First-principles data

Compound & Symmetry & System & Method & Remark & Effective mass of electrons [m_e] & experimental value \\
\hline
WMoS$_4$ (tungsten molybdenum sulfide) & P$\bar{6}$m2 & uniaxial ε_[11$\bar{2}$0] = +2%, ε$_⊥$ = 0 & PBE+D3(BJ) & doubtful & 0.67 & - \\
PZT 50/50 & I4/m & - & GGA-PBEsol & doubtful & 0.79 & - \\
SnSi$_7$C$_8$ & P3m1 & - & GGA-PBEsol & - & 0.38 & - \\
cubic perovskite potassium tantalate & - & (111)-plane biaxial strain: +0.8% & GGA-PBE & doubtful: the result may have an error that comes from the set-up or the analysis & 0.41 & unstrained KTaO3 (perovskite, Pm-3m): electron mass 0.8 m_e (density-of-states, Seebeck coefficient) \\
In4 S2 Se1 Te1 & - & two-dimensional crystal & GLLB-SC & - & 0.24 & - \\
iodine trifluoride & Cmc2$_1$ & [001]–[010] shear strain: +4.5% & rev-vdW-DF2 & - & 3.06 & - \\
Ti$_2$SSe$_3$ & - & freestanding sheet, constrained to the Sn$_2$SSe$_3$ lattice & GGA-PBE & - & 1.10 & - \\
Cd$_5$S$_4$Se & Imm2 & - & LDA & - & 0.07 & - \\
TiSn$_2$SiO$_8$ & P3m1 & at 1 GPa & PBE+U & - & 0.79 & - \\
BaHgGeSe4 & Ama2 & - & GGA-PBE & - & 0.50 & - \\
GeSnS$_2$Se$_2$ & - & freestanding sheet, uniaxially strained by -1.2% along a shortest lattice vector & GGA-PBEsol & doubtful: the gap is so narrow that the bands may be inverted & 0.38 & - \\
InSc$_2$AlN$_4$ (indium scandium aluminum nitride) & P$\bar{4}$m2 & (001)-plane biaxial strain: -0.75% & r²SCAN & - & 0.33 & - \\